Relaxed structures from a DFT study of these cases:
- an N dangling bond (backed by three Ga) with added F near the interface of Al2O3 on GaN(0001)
- an N dangling bond (backed by three Ga) near the interface of Al2O3 on GaN(0001)

They can include metastable forms and reference structures, such as a clean host or a free molecule. Learned potentials proposed many of the starting structures, and made any amorphous part.

A periodic cell (Al52FGa75H3N75O79, charge +3, net moment 1 μB), relaxed in r2SCAN:
285
Lattice="11.4785 0 0 -0.4415 11.47 0 -0.3313 -0.3754 23.6772" pbc="T T T"
N 0.787 10.092 0.029
N 8.745 2.457 0.134
N 2.524 4.007 0.076
N 10.938 4.785 0.114
N 7.852 5.496 0.057
N 6.547 0.158 0.246
N 4.736 6.268 0.179
N 1.676 7.061 0.246
N 6.958 8.545 0.156
N 3.902 9.373 0.177
N 0.354 1.694 0.33
N 10.034 7.841 0.286
N 9.153 10.898 0.282
N 5.618 3.218 0.415
Ga 5.145 1.383 0.742
Ga 2.208 2.209 0.74
Ga 2.533 10.623 0.729
Ga 10.457 3.039 0.797
Ga 7.444 3.763 0.759
Ga 4.252 4.528 0.807
Ga 1.205 5.246 0.789
Ga 9.573 6.022 0.796
Ga 6.549 6.751 0.779
Ga 3.468 7.59 0.809
Ga 0.334 8.356 0.818
Ga 5.666 9.81 0.823
Ga 10.956 11.295 0.819
Ga 8.303 0.729 0.865
Ga 8.675 9.088 0.879
N 5.183 1.42 2.716
N 2.122 2.204 2.703
N 10.504 2.974 2.746
N 7.416 3.731 2.737
N 1.224 5.261 2.74
N 6.529 6.784 2.743
N 2.537 10.622 2.706
N 8.29 0.691 2.794
N 4.297 4.497 2.757
N 9.614 6.018 2.755
N 3.434 7.565 2.754
N 0.353 8.33 2.762
N 8.722 9.092 2.809
N 5.648 9.85 2.766
N 10.954 11.37 2.76
Ga 5.642 3.211 3.349
Ga 6.52 0.167 3.389
Ga 3.424 0.921 3.372
Ga 0.356 1.694 3.375
Ga 8.739 2.472 3.405
Ga 2.535 3.98 3.387
Ga 10.942 4.756 3.397
Ga 7.849 5.513 3.384
Ga 4.763 6.287 3.373
Ga 1.67 7.043 3.388
Ga 10.06 7.805 3.387
Ga 6.958 8.566 3.406
Ga 3.867 9.356 3.37
Ga 0.799 10.103 3.405
Ga 9.18 10.878 3.409
N 6.522 0.176 5.333
N 3.421 0.93 5.323
N 0.348 1.69 5.33
N 5.643 3.221 5.307
N 2.535 3.982 5.338
N 7.85 5.519 5.33
N 4.758 6.291 5.322
N 1.661 7.039 5.34
N 10.062 7.806 5.341
N 3.865 9.355 5.324
N 8.744 2.464 5.351
N 10.942 4.748 5.35
N 6.967 8.586 5.351
N 0.784 10.101 5.35
N 9.186 10.877 5.356
Ga 4.312 4.5 5.936
Ga 11.39 -0.086 6.002
Ga 8.289 0.677 5.98
Ga 5.185 1.445 5.958
Ga 2.1 2.199 5.991
Ga 10.511 2.965 5.996
Ga 7.406 3.739 5.963
Ga 1.22 5.263 6.001
Ga 9.611 6.027 5.979
Ga 6.528 6.799 5.961
Ga 3.424 7.568 5.955
Ga 0.34 8.319 5.993
Ga 8.744 9.09 5.982
Ga 5.631 9.866 5.967
Ga 2.541 10.623 5.986
N 8.299 0.659 7.926
N 5.179 1.441 7.898
N 2.1 2.192 7.945
N 7.421 3.732 7.907
N 4.317 4.504 7.874
N 9.612 6.015 7.923
N 6.545 6.808 7.899
N 3.425 7.566 7.898
N 0.349 8.304 7.942
N 8.769 9.083 7.928
N 5.633 9.873 7.91
N 2.534 10.619 7.928
N -0.069 -0.104 7.953
N 10.527 2.945 7.95
N 1.22 5.254 7.964
Ga 5.643 3.223 8.51
Ga 4.773 6.293 8.494
Ga 6.985 8.606 8.529
Ga 3.868 9.349 8.548
Ga 6.518 0.192 8.566
Ga 3.43 0.919 8.594
Ga 0.356 1.657 8.648
Ga 8.746 2.442 8.554
Ga 2.578 3.97 8.555
Ga 10.912 4.74 8.596
Ga 7.85 5.52 8.57
Ga 1.681 7.047 8.588
Ga 10.071 7.779 8.602
Ga 0.792 10.071 8.627
Ga 9.202 10.868 8.594
N 5.638 3.247 10.425
N 4.784 6.318 10.405
N 6.99 8.664 10.45
N 6.494 0.245 10.503
N 3.404 0.916 10.536
N 8.75 2.44 10.483
N 2.607 3.97 10.505
N 7.818 5.531 10.52
N 10.073 7.748 10.543
N 3.855 9.366 10.474
N 9.228 10.876 10.531
N 0.352 1.625 10.627
N 10.88 4.739 10.557
N 1.7 7.025 10.557
N 0.802 10.008 10.578
Ga 1.227 5.214 11.017
Ga 7.397 3.719 11.052
Ga 4.379 4.555 11.074
Ga 6.507 6.865 11.089
Ga 3.486 7.585 11.103
Ga 8.769 9.107 11.117
Ga 5.628 9.922 11.078
Ga 8.279 0.668 11.192
Ga 5.144 1.52 11.178
Ga 2.127 2.209 11.214
Ga 10.482 2.925 11.159
Ga 2.535 10.605 11.215
Ga 9.538 6.021 11.294
Ga 0.338 8.234 11.277
Ga -0.51 11.27 11.325
H 8.332 0.562 12.721
O 1.117 5.034 12.838
O 6.581 7.392 12.836
O 4.773 1.957 12.934
O 7.331 3.352 12.859
O 4.821 4.802 12.885
O 3.884 7.503 12.888
O 9.072 8.953 12.928
O 5.315 10.006 12.875
O 1.835 2.453 13.034
O 10.409 3.008 13.077
O 9.046 6.135 13.126
O -0.252 10.704 13.098
O 2.541 10.813 13.072
O 0.232 7.849 13.155
Al 5.616 3.322 13.728
Al 8.132 7.666 13.684
Al 0.522 3.599 13.798
Al 5.288 8.396 13.817
Al 8.742 2.909 13.882
Al 4.046 6.056 13.918
Al 0.858 6.386 13.945
Al 4.139 10.911 13.945
Al 10.566 9.189 14.095
Al 1.132 11.12 14.315
Al 2.864 2.39 14.501
O 8.667 1.335 14.73
O -0.267 5.233 14.83
O 2.445 6.198 14.756
O 6.957 8.642 14.847
O 4.114 3.641 14.932
Al 9.37 5.75 14.902
O 5.563 0.478 14.979
O 4.239 9.435 14.969
O 5.084 6.867 15.062
O 9.672 7.639 15.093
O 3.081 0.709 15.157
O 0.428 0.768 15.196
O 6.661 2.99 15.202
O 8.993 4.032 15.168
O 0.704 9.599 15.227
O 9.438 10.251 15.218
O 1.381 3.13 15.346
Al 10.148 0.505 15.376
Al 7.04 1.188 15.575
O 7.559 5.983 15.585
Al 7.95 9.656 15.94
Al 6.505 7.332 16.119
Al 7.476 4.258 16.227
Al 4.529 0.834 16.459
Al 2.435 6.518 16.495
Al 0.611 2.002 16.614
Al -0.142 5.115 16.641
O 7.264 11.119 16.555
Al 4.329 3.99 16.659
Al 4.074 9.18 16.659
O 10.317 1.496 16.827
O 0.741 6.585 16.849
O 2.609 8.229 16.858
Al 0.964 9.053 16.885
O 9.735 5.848 16.957
Al 9.617 7.634 17.013
O 3.789 2.373 17.15
O 7.963 8.276 17.07
O 6.142 1.46 17.187
O 5.912 4.617 17.235
O 5.335 8.084 17.344
O 3.202 5.207 17.396
O 10.748 8.93 17.443
O 0.037 3.601 17.508
O 3.975 10.777 17.456
O 8.473 3.857 17.753
Al 9.525 2.488 18.023
Al 7.135 0.384 18.066
O 1.533 1.381 18.092
O 1.543 9.85 18.465
Al 9.037 5.395 18.685
O 8.464 1.229 18.758
Al 3.109 2.259 18.753
Al 5.888 4.732 19.02
O 9.674 7.242 19.01
Al 5.063 7.715 19.054
Al 10.247 9.325 19.121
Al 1.514 -0.049 19.213
O 2.126 3.659 19.337
Al 2.921 5.319 19.343
O 5.896 10.83 19.257
O -0.651 11.049 19.336
O 4.818 3.338 19.449
Al 0.283 3.515 19.391
O 4.643 6.04 19.38
O 1.65 6.638 19.44
O 3.738 8.838 19.443
O 8.658 10.149 19.352
Al 4.085 10.681 19.352
O 10.553 2.224 19.489
O 10.661 4.978 19.455
O 3.409 0.665 19.6
Al 1.933 8.446 19.647
Al 9.829 0.532 19.684
O 7.484 5.225 19.686
Al -0.219 6.683 19.826
O 6.485 8.116 19.94
Al 7.094 9.715 19.877
O 0.1 8.518 20.084
O 1.647 -0.321 21.098
Al 5.187 2.984 21.141
O 0.548 3.712 21.286
O 3.05 5.138 21.27
O 3.989 10.637 21.324
O 9.181 0.634 21.38
O 6.606 2.1 21.509
O 2.031 8.622 21.478
O 3.522 2.347 21.606
O 8.911 3.848 21.577
O 5.753 4.707 21.581
Al 7.556 5.117 21.633
O 10.755 6.327 21.564
Al 3.199 0.481 21.651
O 7.989 6.899 21.733
O 10.005 9.273 21.741
Al 0.473 9.591 21.743
O 7.221 9.754 21.653
Al 2.24 3.658 21.849
O 4.822 7.628 21.752
Al 8.287 2.135 21.919
Al 10.576 4.523 21.893
Al 6.615 8.067 21.877
Al 4.461 5.889 21.988
Al 3.659 9.005 21.983
Al 9.598 7.535 22.129
Al 8.743 10.492 22.131
F 0.031 1.311 22.536
H 6.233 -0.233 22.9
H 1.342 6.718 22.902
N 3.094 0.521 23.651

A periodic cell (Al52FGa75H3N75O79, charge +4), relaxed in r2SCAN:
285
Lattice="11.4785 0 0 -0.4415 11.47 0 -0.3313 -0.3754 23.6772" pbc="T T T"
N 0.787 10.089 0.033
N 8.736 2.457 0.139
N 2.526 4.003 0.079
N 10.936 4.783 0.115
N 7.85 5.494 0.077
N 4.736 6.262 0.193
N 1.675 7.058 0.249
N 6.956 8.543 0.163
N 3.899 9.368 0.18
N 6.542 0.157 0.251
N 0.349 1.692 0.329
N 10.03 7.838 0.294
N 9.15 10.895 0.284
N 5.614 3.216 0.367
Ga 5.148 1.409 0.717
Ga 2.205 2.207 0.736
Ga 7.406 3.75 0.74
Ga 2.533 10.621 0.727
Ga 10.451 3.039 0.793
Ga 4.272 4.501 0.795
Ga 1.207 5.242 0.785
Ga 9.573 6.018 0.799
Ga 6.545 6.749 0.783
Ga 3.465 7.585 0.811
Ga 0.333 8.353 0.818
Ga 5.66 9.811 0.822
Ga 10.954 11.292 0.816
Ga 8.3 0.725 0.861
Ga 8.674 9.087 0.88
N 5.182 1.425 2.72
N 2.118 2.204 2.703
N 10.502 2.974 2.745
N 7.409 3.733 2.746
N 1.221 5.261 2.739
N 2.536 10.623 2.708
N 8.289 0.69 2.795
N 4.297 4.497 2.768
N 9.613 6.019 2.761
N 6.527 6.787 2.752
N 3.431 7.566 2.758
N 0.351 8.33 2.764
N 8.721 9.093 2.812
N 5.646 9.851 2.769
N 10.952 11.37 2.759
Ga 5.638 3.211 3.346
Ga 6.52 0.166 3.381
Ga 3.42 0.921 3.365
Ga 0.354 1.692 3.372
Ga 8.742 2.47 3.397
Ga 2.529 3.98 3.382
Ga 10.942 4.755 3.395
Ga 7.85 5.515 3.38
Ga 4.758 6.289 3.37
Ga 1.667 7.042 3.387
Ga 10.061 7.806 3.387
Ga 6.958 8.569 3.406
Ga 3.865 9.357 3.369
Ga 0.798 10.102 3.403
Ga 9.182 10.877 3.407
N 6.518 0.178 5.332
N 3.421 0.932 5.321
N 0.345 1.691 5.328
N 8.74 2.467 5.349
N 5.641 3.222 5.312
N 2.534 3.984 5.336
N 10.94 4.75 5.349
N 7.848 5.517 5.332
N 4.755 6.291 5.324
N 1.658 7.041 5.34
N 10.059 7.808 5.342
N 3.862 9.356 5.325
N 0.781 10.103 5.349
N 6.965 8.588 5.353
N 9.183 10.879 5.357
Ga 4.308 4.502 5.935
Ga 11.389 -0.084 6
Ga 8.289 0.678 5.972
Ga 5.182 1.444 5.956
Ga 2.097 2.201 5.987
Ga 10.511 2.967 5.992
Ga 7.405 3.739 5.963
Ga 1.218 5.266 6
Ga 9.613 6.03 5.977
Ga 6.526 6.8 5.958
Ga 3.42 7.569 5.953
Ga 0.339 8.322 5.992
Ga 8.743 9.092 5.98
Ga 5.627 9.864 5.962
Ga 2.537 10.623 5.983
N 8.298 0.663 7.923
N 5.179 1.443 7.899
N 2.098 2.195 7.941
N 10.523 2.946 7.948
N 7.42 3.734 7.909
N 4.316 4.507 7.873
N 9.611 6.018 7.921
N 6.543 6.81 7.897
N 3.425 7.569 7.896
N 0.348 8.306 7.941
N 8.768 9.086 7.929
N 5.634 9.877 7.907
N 2.532 10.623 7.925
N -0.071 -0.102 7.953
N 1.218 5.256 7.962
Ga 5.64 3.227 8.509
Ga 4.77 6.295 8.495
Ga 6.983 8.607 8.527
Ga 3.865 9.352 8.544
Ga 6.518 0.192 8.557
Ga 3.425 0.921 8.592
Ga 0.354 1.66 8.648
Ga 8.747 2.445 8.55
Ga 2.574 3.973 8.555
Ga 10.91 4.743 8.596
Ga 7.85 5.524 8.571
Ga 1.679 7.049 8.588
Ga 10.072 7.781 8.602
Ga 0.791 10.072 8.627
Ga 9.202 10.87 8.589
N 5.636 3.251 10.423
N 4.785 6.32 10.405
N 6.988 8.667 10.448
N 6.497 0.248 10.499
N 3.403 0.919 10.532
N 8.749 2.442 10.484
N 2.606 3.973 10.502
N 7.818 5.535 10.518
N 10.072 7.75 10.542
N 3.855 9.371 10.469
N 9.226 10.881 10.533
N 0.351 1.628 10.626
N 10.879 4.742 10.554
N 1.701 7.028 10.554
N 0.801 10.01 10.577
Ga 1.226 5.218 11.018
Ga 7.395 3.725 11.053
Ga 4.377 4.557 11.077
Ga 6.508 6.865 11.092
Ga 3.485 7.59 11.101
Ga 8.77 9.107 11.119
Ga 5.626 9.922 11.078
Ga 8.28 0.671 11.172
Ga 5.145 1.52 11.17
Ga 2.127 2.211 11.216
Ga 10.486 2.931 11.164
Ga 2.533 10.606 11.217
Ga 9.54 6.023 11.3
Ga 0.338 8.236 11.28
Ga -0.505 11.274 11.331
H 8.326 0.558 12.717
O 1.114 5.038 12.835
O 6.59 7.403 12.833
O 4.793 1.94 12.928
O 7.332 3.354 12.854
O 4.821 4.797 12.887
O 3.896 7.514 12.881
O 9.077 8.958 12.927
O 5.318 10.023 12.871
O 1.84 2.456 13.032
O 10.409 3.013 13.076
O 9.047 6.134 13.128
O -0.251 10.711 13.103
O 2.54 10.811 13.07
O 0.231 7.847 13.151
Al 5.617 3.313 13.732
Al 8.142 7.67 13.691
Al 0.524 3.606 13.801
Al 5.296 8.413 13.819
Al 8.74 2.92 13.885
Al 4.058 6.068 13.909
Al 0.864 6.39 13.948
Al 4.135 10.928 13.947
Al 10.571 9.189 14.103
Al 1.137 11.109 14.328
Al 2.857 2.382 14.508
O 8.673 1.322 14.696
O 2.459 6.193 14.744
O -0.257 5.235 14.834
O 6.962 8.648 14.845
O 4.126 3.613 14.934
Al 9.376 5.75 14.911
O 5.569 0.487 14.98
O 4.249 9.448 14.967
O 5.092 6.876 15.057
O 9.662 7.641 15.091
O 3.093 0.699 15.15
O 0.442 0.76 15.216
O 6.683 2.985 15.193
O 8.996 4.035 15.173
O 0.702 9.578 15.223
O 9.443 10.257 15.217
O 1.385 3.128 15.342
Al 10.161 0.511 15.372
Al 7.05 1.186 15.575
O 7.561 5.985 15.599
Al 7.956 9.663 15.939
Al 6.509 7.339 16.122
Al 7.474 4.259 16.232
Al 4.535 0.839 16.465
Al 2.458 6.527 16.481
Al 0.617 2.018 16.624
Al -0.118 5.143 16.645
O 7.271 11.128 16.553
Al 4.319 3.983 16.66
Al 4.087 9.19 16.659
O 10.308 1.541 16.802
O 0.75 6.642 16.803
O 2.635 8.23 16.851
Al 0.958 8.995 16.877
O 9.751 5.852 16.959
Al 9.605 7.635 17.019
O 7.958 8.286 17.072
O 6.149 1.467 17.186
O 3.786 2.369 17.162
O 5.905 4.6 17.237
O 5.34 8.086 17.347
O 3.19 5.203 17.391
O 10.737 8.926 17.441
O 0.082 3.633 17.512
O 3.985 10.782 17.462
O 8.472 3.864 17.756
Al 9.505 2.485 18.028
Al 7.131 0.382 18.068
O 1.532 1.387 18.1
O 1.536 9.829 18.456
Al 9.038 5.395 18.689
O 8.464 1.22 18.761
Al 3.119 2.257 18.774
Al 5.882 4.713 19.025
O 9.664 7.233 19.015
Al 5.061 7.707 19.053
Al 10.252 9.333 19.116
Al 1.519 -0.059 19.199
Al 2.915 5.32 19.347
O 5.9 10.823 19.26
O -0.65 11.053 19.323
Al 0.287 3.515 19.389
O 2.134 3.657 19.357
O 4.639 6.03 19.378
O 1.638 6.634 19.431
O 8.663 10.146 19.369
Al 4.089 10.674 19.358
O 10.55 2.228 19.477
O 4.821 3.322 19.477
O 10.655 4.975 19.47
O 3.738 8.831 19.452
O 3.405 0.65 19.601
Al 1.929 8.442 19.647
Al 9.834 0.531 19.687
O 7.478 5.218 19.688
Al -0.229 6.683 19.835
O 6.483 8.108 19.946
Al 7.095 9.706 19.879
O 0.092 8.517 20.088
O 1.642 -0.334 21.094
Al 5.183 2.977 21.184
O 0.543 3.705 21.29
O 3.046 5.141 21.28
O 3.988 10.631 21.331
O 9.191 0.633 21.386
O 6.617 2.086 21.491
O 2.026 8.61 21.48
Al 3.189 0.471 21.645
O 3.505 2.334 21.601
O 8.908 3.846 21.583
O 5.756 4.708 21.592
Al 7.554 5.113 21.614
O 10.754 6.328 21.573
O 7.985 6.89 21.745
Al 0.469 9.582 21.743
O 7.219 9.747 21.658
Al 2.235 3.654 21.841
O 4.821 7.621 21.762
O 10.004 9.268 21.754
Al 8.294 2.131 21.918
Al 10.574 4.523 21.888
Al 6.611 8.061 21.876
Al 4.459 5.884 21.997
Al 3.655 8.998 21.98
Al 9.595 7.532 22.135
Al 8.742 10.488 22.129
F 0.035 1.307 22.537
H 6.23 -0.238 22.904
H 1.342 6.718 22.904
N 3.091 0.517 23.655

A periodic cell (Al52FGa75H3N75O79), relaxed in HSE06:
285
Lattice="11.4785 0 0 -0.4415 11.47 0 -0.3313 -0.3754 23.6772" pbc="T T T"
N 7.858 5.5 0.046
N 0.793 10.09 0.037
N 8.742 2.46 0.112
N 2.521 4.005 0.082
N 10.951 4.789 0.13
N 6.542 0.175 0.236
N 4.744 6.27 0.174
N 6.959 8.557 0.155
N 3.901 9.368 0.188
N 0.347 1.697 0.318
N 1.681 7.061 0.258
N 10.041 7.838 0.289
N 9.158 10.896 0.276
Ga 5.163 1.485 0.672
Ga 2.206 2.209 0.741
Ga 7.348 3.742 0.672
Ga 2.544 10.63 0.744
Ga 10.442 3.043 0.803
Ga 4.31 4.476 0.753
Ga 1.222 5.244 0.807
Ga 9.57 6.013 0.803
Ga 6.552 6.754 0.773
Ga 3.478 7.578 0.821
Ga 0.341 8.355 0.832
Ga 5.665 9.831 0.827
Ga 10.959 11.299 0.824
Ga 8.302 0.735 0.853
Ga 8.679 9.088 0.88
N 5.184 1.445 2.666
N 2.118 2.207 2.7
N 10.498 2.979 2.743
N 7.395 3.731 2.676
N 4.304 4.495 2.717
N 1.226 5.265 2.749
N 6.529 6.79 2.734
N 2.539 10.626 2.711
N 8.289 0.695 2.78
N 9.611 6.02 2.755
N 3.435 7.567 2.758
N 0.352 8.334 2.769
N 8.722 9.096 2.805
N 5.647 9.858 2.764
N 10.952 11.375 2.758
Ga 5.638 3.219 3.334
Ga 6.507 0.188 3.369
Ga 3.437 0.935 3.355
Ga 0.353 1.701 3.375
Ga 8.719 2.487 3.382
Ga 2.55 3.986 3.375
Ga 10.941 4.76 3.399
Ga 7.839 5.502 3.361
Ga 4.762 6.278 3.36
Ga 1.671 7.048 3.397
Ga 10.056 7.808 3.391
Ga 6.955 8.571 3.405
Ga 3.868 9.36 3.374
Ga 0.799 10.111 3.411
Ga 9.174 10.886 3.408
N 6.518 0.183 5.318
N 3.425 0.936 5.311
N 0.347 1.694 5.327
N 8.738 2.471 5.334
N 5.642 3.225 5.295
N 2.539 3.986 5.329
N 10.942 4.752 5.348
N 7.848 5.518 5.313
N 4.758 6.291 5.314
N 1.663 7.043 5.344
N 10.062 7.809 5.341
N 6.966 8.589 5.347
N 3.866 9.357 5.325
N 0.784 10.106 5.352
N 9.183 10.882 5.352
Ga 4.316 4.501 5.931
Ga 11.39 -0.085 5.998
Ga 8.287 0.682 5.968
Ga 5.188 1.449 5.952
Ga 2.105 2.202 5.981
Ga 10.507 2.965 5.985
Ga 7.404 3.74 5.955
Ga 1.224 5.263 5.995
Ga 9.609 6.026 5.97
Ga 6.53 6.796 5.952
Ga 3.432 7.568 5.954
Ga 0.343 8.32 5.991
Ga 8.744 9.091 5.978
Ga 5.634 9.87 5.96
Ga 2.545 10.628 5.98
N 8.293 0.67 7.918
N 5.175 1.451 7.897
N 2.096 2.2 7.939
N 10.519 2.952 7.943
N 7.413 3.741 7.903
N 4.313 4.512 7.873
N 9.607 6.021 7.918
N 6.541 6.814 7.895
N 3.426 7.574 7.902
N 0.347 8.312 7.943
N 8.765 9.091 7.926
N 5.632 9.882 7.905
N 2.533 10.629 7.926
N -0.074 -0.095 7.952
N 1.216 5.26 7.963
Ga 8.737 2.454 8.541
Ga 5.634 3.235 8.506
Ga 2.571 3.979 8.545
Ga 4.769 6.3 8.49
Ga 6.977 8.617 8.516
Ga 3.864 9.364 8.54
Ga 6.511 0.203 8.557
Ga 3.423 0.932 8.585
Ga 0.348 1.669 8.632
Ga 10.904 4.749 8.582
Ga 7.842 5.529 8.559
Ga 1.677 7.056 8.578
Ga 10.065 7.788 8.586
Ga 0.79 10.083 8.615
Ga 9.194 10.88 8.58
N 5.631 3.256 10.43
N 4.783 6.321 10.412
N 6.989 8.67 10.446
N 6.487 0.251 10.503
N 3.398 0.927 10.538
N 8.741 2.459 10.476
N 2.6 3.978 10.505
N 7.814 5.535 10.52
N 10.07 7.754 10.538
N 3.853 9.377 10.478
N 9.218 10.887 10.526
N 0.345 1.637 10.627
N 10.875 4.746 10.554
N 1.699 7.029 10.56
N 0.803 10.018 10.577
Ga 7.392 3.721 11.05
Ga 1.223 5.217 11.006
Ga 10.475 2.931 11.145
Ga 4.378 4.558 11.071
Ga 6.513 6.873 11.069
Ga 3.492 7.588 11.083
Ga 8.774 9.11 11.091
Ga 5.631 9.925 11.061
Ga 8.282 0.675 11.168
Ga 5.147 1.523 11.166
Ga 2.123 2.215 11.201
Ga 2.539 10.613 11.206
Ga 9.534 6.023 11.273
Ga 0.339 8.236 11.253
Ga -0.509 11.27 11.296
H 8.322 0.639 12.708
O 1.094 5.029 12.836
O 6.59 7.395 12.83
O 4.792 1.94 12.938
O 7.316 3.369 12.871
O 4.768 4.778 12.917
O 3.891 7.512 12.882
O 9.08 8.964 12.918
O 5.329 10.002 12.874
O 1.841 2.459 13.039
O 10.397 3.006 13.081
O 9.036 6.138 13.133
O -0.242 10.705 13.091
O 2.557 10.833 13.09
O 0.228 7.848 13.159
Al 5.603 3.305 13.743
Al 8.147 7.677 13.661
Al 0.514 3.588 13.79
Al 5.3 8.391 13.803
Al 8.724 2.905 13.885
Al 4.038 6.078 13.91
Al 0.839 6.376 13.94
Al 4.163 10.9 13.941
Al 10.574 9.203 14.067
Al 1.134 11.127 14.307
Al 2.849 2.392 14.518
O 2.436 6.197 14.749
O 8.662 1.335 14.75
O -0.286 5.235 14.83
O 6.971 8.627 14.845
Al 9.34 5.743 14.914
O 5.54 0.474 15.005
O 4.125 3.585 14.994
O 4.258 9.427 14.972
O 5.088 6.87 15.054
O 9.641 7.631 15.098
O 3.057 0.737 15.209
O 0.43 0.775 15.177
O 6.659 2.978 15.22
O 8.971 4.028 15.175
O 0.709 9.612 15.227
O 9.449 10.253 15.21
Al 10.155 0.507 15.366
O 1.364 3.136 15.351
Al 7.03 1.174 15.584
O 7.527 5.949 15.659
Al 7.969 9.643 15.928
Al 6.504 7.331 16.118
Al 7.463 4.226 16.283
Al 4.51 0.839 16.495
Al 2.432 6.492 16.496
O 7.261 11.094 16.543
Al 0.639 1.977 16.633
Al -0.156 5.083 16.634
Al 4.344 3.957 16.721
Al 4.075 9.162 16.659
O 10.343 1.463 16.828
O 2.599 8.214 16.833
O 0.751 6.525 16.871
Al 0.972 9.065 16.879
O 9.731 5.835 16.952
Al 9.611 7.616 17.02
O 7.965 8.281 17.073
O 6.155 1.433 17.198
O 3.821 2.362 17.276
O 5.329 8.058 17.348
O 5.92 4.517 17.364
O 3.228 5.212 17.404
O 10.761 8.903 17.431
O 0.007 3.57 17.504
O 3.984 10.753 17.46
O 8.509 3.829 17.765
Al 9.571 2.471 18.016
Al 7.156 0.36 18.065
O 1.521 1.387 18.115
O 1.544 9.837 18.458
O 8.506 1.19 18.725
Al 9.053 5.367 18.689
Al 3.287 2.317 18.957
O 9.686 7.227 18.995
Al 5.064 7.685 19.062
Al 10.272 9.317 19.111
Al 1.535 -0.038 19.196
Al 5.884 4.642 19.189
O 5.914 10.799 19.248
O 2.134 3.677 19.34
O -0.636 11.032 19.314
Al 0.305 3.495 19.385
O 10.695 4.976 19.425
Al 2.926 5.319 19.373
O 4.642 6.018 19.412
O 3.74 8.819 19.428
O 8.68 10.118 19.352
Al 4.097 10.657 19.358
O 10.562 2.214 19.5
O 1.665 6.642 19.452
O 3.409 0.608 19.595
Al 9.854 0.515 19.676
O 4.795 3.285 19.669
O 7.527 5.204 19.702
Al 1.936 8.446 19.651
Al -0.21 6.671 19.813
O 6.484 8.103 19.942
Al 7.114 9.69 19.872
O 0.105 8.504 20.079
O 1.188 11.125 21.09
O 0.546 3.716 21.282
O 3.051 5.133 21.302
O 3.982 10.62 21.328
O 9.223 0.615 21.37
O 6.719 2.122 21.355
Al 5.221 2.958 21.548
O 5.798 4.783 21.539
O 2.034 8.618 21.478
O 3.395 2.286 21.554
O 8.958 3.864 21.589
Al 7.594 5.129 21.646
O 10.761 6.324 21.552
O 7.241 9.745 21.641
Al 3.162 0.453 21.662
O 8.009 6.919 21.73
O 10.025 9.266 21.745
O 4.823 7.643 21.75
Al 0.477 9.583 21.756
Al 8.336 2.138 21.896
Al 2.227 3.647 21.862
Al 10.599 4.53 21.922
Al 6.622 8.067 21.889
Al 4.473 5.9 21.988
Al 3.654 9.002 22.005
Al 9.615 7.533 22.139
Al 8.759 10.484 22.129
F 0.031 1.32 22.552
H 6.245 -0.234 22.895
H 1.349 6.714 22.917
N 3.089 0.515 23.653
N 5.252 2.87 23.66
